{"compound": "CsRbSc4Hf6N12", "space_group": "P2/m, no. 10", "method": "PBEsol", "ρ [g/cm3]": 8.84, "formation energy ΔEcp relative to the most competing phases [meV per atom]": 19, "D(EF) [per eV per atom]": 0.10}
{"compound": "NaCuS", "space_group": "P213", "method": "PBEsol", "ρ [g/cm3]": 3.57, "formation energy ΔEcp relative to the most competing phases [meV per atom]": 57}
{"compound": "VFeSn", "space_group": "F-43m", "method": "r2SCAN", "ρ [g/cm3]": 7.06, "formation energy ΔEcp relative to the most competing phases [meV per atom]": 181, "E_coh [eV per atom]": 4.13, "D(EF) [per eV per atom]": 0.53}
{"compound": "K2ZnZrSeS3", "space_group": "Cm", "method": "r2SCAN", "ρ [g/cm3]": 3.51, "formation energy ΔEcp relative to the most competing phases [meV per atom]": 33, "E_coh [eV per atom]": 4.01}
{"compound": "lanthanum(III) selenide (La2Se3)", "space_group": "Pnma, no. 62", "experiment": "La2Se3 (cubic, I-43d): density = 6.15 g/cm³", "method": "r2SCAN+rVV10", "ρ [g/cm3]": 6.10, "formation energy ΔEcp relative to the most competing phases [meV per atom]": -68}
{"compound": "Ta4Pb", "space_group": "P4/nmm, no. 129", "method": "r2SCAN", "ρ [g/cm3]": 14.96, "E_coh [eV per atom]": 6.81, "D(EF) [per eV per atom]": 1.005}
{"compound": "BaPb3O4", "space_group": "P-62c, no. 190", "method": "vdW-DF-cx", "ρ [g/cm3]": 8.44, "formation energy ΔEcp relative to the most competing phases [meV per atom]": -3}
{"compound": "Sr4(CN2)N2", "space_group": "Pnma", "method": "r2SCAN+rVV10", "ρ [g/cm3]": 4.20, "formation energy ΔEcp relative to the most competing phases [meV per atom]": -12, "E_coh [eV per atom]": 4.75}
{"compound": "Na2MgSnSe4", "space_group": "I-42m, no. 121", "method": "r2SCAN+rVV10", "ρ [g/cm3]": 4.28, "formation energy ΔEcp relative to the most competing phases [meV per atom]": 43, "E_coh [eV per atom]": 3.34}
{"compound": "NiAs-type titanium monoantimonide", "space_group": "P63/mmc, no. 194", "system": "no spin", "method": "r2SCAN", "ρ [g/cm3]": 6.40, "E_coh [eV per atom]": 4.18, "D(EF) [per eV per atom]": 0.83}
{"compound": "Hf2Si3", "space_group": "P-4m2, no. 115", "method": "r2SCAN", "ρ [g/cm3]": 8.30, "formation energy ΔEcp relative to the most competing phases [meV per atom]": 310, "E_coh [eV per atom]": 5.72, "D(EF) [per eV per atom]": 0.36}
{"compound": "Cs18Br19", "space_group": "P2/m, no. 10", "method": "r2SCAN", "ρ [g/cm3]": 4.03, "formation energy ΔEcp relative to the most competing phases [meV per atom]": 18, "E_coh [eV per atom]": 2.97}
{"compound": "Ge13Si4", "space_group": "P3m1, no. 156", "system": "no spin", "method": "r2SCAN", "ρ [g/cm3]": 4.69, "E_coh [eV per atom]": 3.84, "D(EF) [per eV per atom]": 0.296}
{"compound": "Ni2RhAu2Zn3Ga", "space_group": "I4mm, no. 107", "method": "r2SCAN", "ρ [g/cm3]": 11.97, "formation energy ΔEcp relative to the most competing phases [meV per atom]": 29, "E_coh [eV per atom]": 3.52, "D(EF) [per eV per atom]": 0.30}
{"compound": "MnGe2O6", "space_group": "P42/mnm, no. 136", "method": "r2SCAN", "ρ [g/cm3]": 5.88, "formation energy ΔEcp relative to the most competing phases [meV per atom]": 6, "E_coh [eV per atom]": 4.99}
{"compound": "HgIn2TiS6", "space_group": "I41/amd", "method": "r2SCAN+rVV10", "ρ [g/cm3]": 4.88, "formation energy ΔEcp relative to the most competing phases [meV per atom]": 82, "E_coh [eV per atom]": 3.77}
{"compound": "MgMn6Ge6", "space_group": "Cmmm", "method": "r2SCAN", "ρ [g/cm3]": 6.69, "formation energy ΔEcp relative to the most competing phases [meV per atom]": 57, "E_coh [eV per atom]": 3.54, "D(EF) [per eV per atom]": 0.37}
{"compound": "BiRhO3", "space_group": "I4/m, no. 87", "method": "r2SCAN", "ρ [g/cm3]": 8.29, "formation energy ΔEcp relative to the most competing phases [meV per atom]": 86, "E_coh [eV per atom]": 4.26}
{"compound": "Sc2CuAs", "space_group": "Cmcm, no. 63", "method": "r2SCAN", "ρ [g/cm3]": 4.85, "formation energy ΔEcp relative to the most competing phases [meV per atom]": 86, "E_coh [eV per atom]": 4.55, "D(EF) [per eV per atom]": 0.74}
{"compound": "Co4Si3B", "space_group": "R3, no. 146", "method": "r2SCAN", "ρ [g/cm3]": 6.88, "formation energy ΔEcp relative to the most competing phases [meV per atom]": 122, "E_coh [eV per atom]": 5.20, "D(EF) [per eV per atom]": 0.29}
{"compound": "dibarium nitride (Ba2N)", "space_group": "R-3m, no. 166", "method": "optB86b-vdW", "ρ [g/cm3]": 4.74, "formation energy ΔEcp relative to the most competing phases [meV per atom]": -17, "D(EF) [per eV per atom]": 0.77}
{"compound": "Zn2ScTe4", "space_group": "P-3m1, no. 164", "method": "r2SCAN+rVV10", "ρ [g/cm3]": 5.54, "E_coh [eV per atom]": 3.22, "D(EF) [per eV per atom]": 0.455}
{"compound": "Ba3Ge2Se2", "space_group": "Amm2, no. 38", "method": "r2SCAN+rVV10", "ρ [g/cm3]": 4.67, "formation energy ΔEcp relative to the most competing phases [meV per atom]": 164, "E_coh [eV per atom]": 4.36}
{"compound": "LiMgCdGaO4", "space_group": "Pc, no. 7", "method": "r2SCAN", "ρ [g/cm3]": 4.66, "formation energy ΔEcp relative to the most competing phases [meV per atom]": 53, "E_coh [eV per atom]": 4.42}
{"compound": "NbPt7B", "space_group": "P4/mcc, no. 124", "method": "r2SCAN+rVV10", "ρ [g/cm3]": 18.26, "formation energy ΔEcp relative to the most competing phases [meV per atom]": 188, "E_coh [eV per atom]": 6.48, "D(EF) [per eV per atom]": 0.64}
{"compound": "aluminum tantalate (AlTaO4)", "space_group": "C2/m, no. 12", "experiment": "AlTaO4 (alumotantite, Pbcn): density = 7.47 g/cm³", "method": "r2SCAN+rVV10", "ρ [g/cm3]": 6.44, "formation energy ΔEcp relative to the most competing phases [meV per atom]": 28, "E_coh [eV per atom]": 7.15}
{"compound": "Hf7AsO16", "space_group": "P1, no. 1", "method": "r2SCAN", "ρ [g/cm3]": 9.47, "formation energy ΔEcp relative to the most competing phases [meV per atom]": 44, "E_coh [eV per atom]": 7.32}
{"compound": "KSc2HfTaN5", "space_group": "R3m, no. 160", "method": "r2SCAN+rVV10", "ρ [g/cm3]": 7.52, "formation energy ΔEcp relative to the most competing phases [meV per atom]": 56, "E_coh [eV per atom]": 6.58, "D(EF) [per eV per atom]": 0.16}
{"compound": "DyRuB2", "space_group": "Pnma", "method": "PBEsol", "ρ [g/cm3]": 9.78, "formation energy ΔEcp relative to the most competing phases [meV per atom]": -29, "D(EF) [per eV per atom]": 0.65}
{"compound": "Co2Ge3", "space_group": "P-3m1", "method": "r2SCAN", "ρ [g/cm3]": 8.22, "formation energy ΔEcp relative to the most competing phases [meV per atom]": 145, "E_coh [eV per atom]": 4.16, "D(EF) [per eV per atom]": 0.51}
{"compound": "ThGa3", "space_group": "P63/mmc, no. 194", "method": "r2SCAN", "ρ [g/cm3]": 8.91, "formation energy ΔEcp relative to the most competing phases [meV per atom]": -2, "E_coh [eV per atom]": 4.18, "D(EF) [per eV per atom]": 0.47}
{"compound": "MnPt4", "space_group": "P2/m", "method": "r2SCAN", "ρ [g/cm3]": 18.38, "formation energy ΔEcp relative to the most competing phases [meV per atom]": 50, "E_coh [eV per atom]": 5.56, "D(EF) [per eV per atom]": 0.94}